First-principles data

Crystal  System  Theory  Remark  Energy change on co-adsorbing the two unreacted molecules (negative means bound) [eV]
geminal-silanol-terminated α-quartz SiO2(0001) (9.7 OH nm⁻²)  etch step (*O)2SiF(OH) + HF(g) + NH3(g) → (*O)2SiF2 + H2O(g) + NH3(g) (HF replacing OH, with NH3 as the proton's relay), 1.44 nm² cell  r²SCAN+rVV10  not checked against measurements; a lower adsorbed state, with the proton already passed, may exist; a proton is already shared or passed in the adsorbed state  -1.37